First-principles data

CaMo₄Au₂ (#38)
functional: DFT-r2SCAN
volume per atom: 18.4 A^3/atom

Sn₃N₂ (#164)
functional: r2SCAN+rVV10
volume per atom: 18.2 A^3/atom

SrMn₃HfN₅ (#63)
functional: DFT-r2SCAN
volume per atom: 12.8 A^3/atom

LuAlB₂O₆ (#15)
functional: DFT-r2SCAN
volume per atom: 8.4 A^3/atom